With DFT-r2SCAN, we obtain for the Hf-Pt-Zn compound HfPt$_6$Zn$_5$ (space group Cmmm) a mean Bader charge (Hf) of 1.94 e, a mean Bader charge (Pt) of -0.82 e and a mean Bader charge (Zn) of 0.60 e.
With DFT-r2SCAN, we obtain for As2 K3 La1 O8 (space group P2$_1$) a mean Bader charge (K) of 0.87 e, a mean Bader charge (La) of 2.27 e, a mean Bader charge (As) of 2.77 e and a mean Bader charge (O) of -1.30 e.
With DFT-r2SCAN, we obtain for Y2NiPt (space group Pmc21) a mean Bader charge (Y) of 1.62 e, a mean Bader charge (Ni) of -1.26 e and a mean Bader charge (Pt) of -1.99 e.
Calculations on silver iron aluminum oxide (Ag$_2$FeAlO$_4$) (space group P$\bar{3}$m1) with r²SCAN+U yield a mean Bader charge (Ag) of 0.52 e, a mean Bader charge (Fe) of 1.91 e, a mean Bader charge (Al) of 2.58 e and a mean Bader charge (O) of -1.39 e.
With DFT-r2SCAN, we obtain for molybdenum chromium gallium carbide (MoCr$_3$Ga$_2$C$_2$) (space group P3m1) a mean Bader charge (Mo) of 0.81 e, a mean Bader charge (Cr) of 1.04 e, a mean Bader charge (Ga) of -0.40 e and a mean Bader charge (C) of -1.56 e.
With r²SCAN+U, we obtain for Mn1 O6 Po2 (space group P2$_1$/c) a mean Bader charge (Mn) of 1.99 e, a mean Bader charge (Po) of 2.43 e and a mean Bader charge (O) of -1.14 e.
With DFT-r2SCAN, we obtain for praseodymium rhenium boride (Pr$_2$Re$_3$B$_6$) (space group C2/c) a mean Bader charge (Pr) of 1.51 e, a mean Bader charge (Re) of 0.17 e and a mean Bader charge (B) of -0.59 e.
Calculations on the Pd-Pt-Zn compound PdPt$_2$Zn$_3$ (space group P4/mmm) with DFT-r2SCAN yield a mean Bader charge (Pd) of -0.45 e, a mean Bader charge (Pt) of -0.68 e and a mean Bader charge (Zn) of 0.61 e.
Calculations on BaZn2GaAl (space group I4mm) with DFT-r2SCAN yield a mean Bader charge (Ba) of 1.19 e, a mean Bader charge (Zn) of -0.44 e, a mean Bader charge (Ga) of -0.66 e and a mean Bader charge (Al) of 0.35 e.
With r²SCAN+U, we obtain for Cs3LiPu2Br9 (space group P-3m1) a mean Bader charge (Cs) of 0.88 e, a mean Bader charge (Li) of 0.92 e, a mean Bader charge (Pu) of 1.72 e and a mean Bader charge (Br) of -0.78 e.
With DFT-r2SCAN, we obtain for the Sc-Zr-Al compound Sc$_3$ZrAl$_8$ (space group R3m) a mean Bader charge (Sc) of 1.36 e, a mean Bader charge (Zr) of 0.93 e and a mean Bader charge (Al) of -0.63 e.
With DFT-r2SCAN, we obtain for IrZn2 (space group Pnma) a mean Bader charge (Ir) of -0.88 e and a mean Bader charge (Zn) of 0.44 e.
With DFT-r2SCAN, we obtain for hafnium ruthenium antimonide (Hf$_{10}$RuSb$_5$) (space group I422) a mean Bader charge (Hf) of 1.04 e, a mean Bader charge (Ru) of -2.09 e and a mean Bader charge (Sb) of -1.65 e.
With r²SCAN+rVV10, we obtain for cotunnite-type PbBr$_2$ (space group Pnma) a mean Bader charge (Pb) of 1.24 e and a mean Bader charge (Br) of -0.62 e.
With DFT-r2SCAN, we obtain for magnesium tantalum ruthenium boride (MgTa$_2$Ru$_5$B$_2$) (space group P4/mbm) a mean Bader charge (Mg) of 1.57 e, a mean Bader charge (Ta) of 1.46 e, a mean Bader charge (Ru) of -0.80 e and a mean Bader charge (B) of -0.25 e.
Calculations on the Ti-Ru-Ir compound TiRuIr$_2$ (space group P4/mmm) with DFT-r2SCAN yield a mean Bader charge (Ti) of 1.59 e, a mean Bader charge (Ru) of -0.13 e and a mean Bader charge (Ir) of -0.73 e.
Calculations on the Co-Ru-Ir compound CoRu$_4$Ir (space group Amm2) with DFT-r2SCAN yield a mean Bader charge (Co) of 0.21 e, a mean Bader charge (Ru) of 0.04 e and a mean Bader charge (Ir) of -0.36 e.
With DFT-r2SCAN, we obtain for Zr6N (space group P-31m) a mean Bader charge (Zr) of 0.33 e and a mean Bader charge (N) of -1.96 e.
Calculations on the Sr-La-Ir compound SrLa$_2$Ir$_9$ (space group R$\bar{3}$m) with DFT-r2SCAN yield a mean Bader charge (Sr) of 1.39 e, a mean Bader charge (La) of 1.55 e and a mean Bader charge (Ir) of -0.50 e.
With r²SCAN+rVV10, we obtain for H2 Lu1 N1 O5 (space group P2$_1$) a mean Bader charge (Lu) of 2.28 e, a mean Bader charge (N) of 0.91 e, a mean Bader charge (H) of 0.60 e and a mean Bader charge (O) of -0.88 e.
Calculations on the Y-Pd-Ag compound Y$_2$PdAg (space group P4/mmm) with DFT-r2SCAN yield a mean Bader charge (Y) of 1.62 e, a mean Bader charge (Pd) of -1.79 e and a mean Bader charge (Ag) of -1.46 e.
Calculations on Ba3 N2 O1 Zn1 (space group P4/mmm) with DFT-r2SCAN yield a mean Bader charge (Ba) of 1.41 e, a mean Bader charge (Zn) of 0.52 e, a mean Bader charge (O) of -1.46 e and a mean Bader charge (N) of -1.65 e.
Calculations on the Ce-Zn-Sn compound Ce$_2$Zn$_5$Sn (space group Cmcm) with DFT-r2SCAN yield a mean Bader charge (Ce) of 1.41 e, a mean Bader charge (Zn) of -0.35 e and a mean Bader charge (Sn) of -1.10 e.
With DFT-r2SCAN, we obtain for the Ta-Ni-Al compound Ta$_2$Ni$_3$Al (space group P6$_3$/mmc) a mean Bader charge (Ta) of 0.83 e, a mean Bader charge (Ni) of -1.11 e and a mean Bader charge (Al) of 1.67 e.
Calculations on the Hf-Al-Sn compound Hf$_6$AlSn$_2$ (space group P$\bar{6}$2m) with DFT-r2SCAN yield a mean Bader charge (Hf) of 0.88 e, a mean Bader charge (Al) of -1.67 e and a mean Bader charge (Sn) of -1.82 e.
Calculations on potassium tin fluoride (K$_3$SnF$_9$) (space group C2/c) with DFT-r2SCAN yield a mean Bader charge (K) of 0.91 e, a mean Bader charge (Sn) of 2.83 e and a mean Bader charge (F) of -0.62 e.
Calculations on the Mg-Ni-In compound Mg$_6$NiIn$_3$ (space group Pnnm) with DFT-r2SCAN yield a mean Bader charge (Mg) of 1.39 e, a mean Bader charge (Ni) of -3.42 e and a mean Bader charge (In) of -1.64 e.
Calculations on the Ta-Mo-Rh compound Ta$_4$MoRh (space group P4/mmm) with DFT-r2SCAN yield a mean Bader charge (Ta) of 0.46 e, a mean Bader charge (Mo) of -0.53 e and a mean Bader charge (Rh) of -1.32 e.
Calculations on ZrCu2Ge2 (space group I4/mmm) with DFT-r2SCAN yield a mean Bader charge (Zr) of 1.53 e, a mean Bader charge (Cu) of -0.08 e and a mean Bader charge (Ge) of -0.69 e.
With DFT-r2SCAN, we obtain for the Ca-Mg-Pd compound Ca$_2$Mg$_2$Pd$_{15}$ (space group R$\bar{3}$m) a mean Bader charge (Ca) of 1.47 e, a mean Bader charge (Mg) of 1.60 e and a mean Bader charge (Pd) of -0.41 e.
Calculations on the Sc-Cu-Au compound ScCu$_2$Au (space group I4/mmm) with DFT-r2SCAN yield a mean Bader charge (Sc) of 1.62 e, a mean Bader charge (Cu) of -0.24 e and a mean Bader charge (Au) of -1.14 e.
With DFT-r2SCAN, we obtain for HfMnB4 (space group P6/mmm) a mean Bader charge (Hf) of 1.67 e, a mean Bader charge (Mn) of 0.99 e and a mean Bader charge (B) of -0.67 e.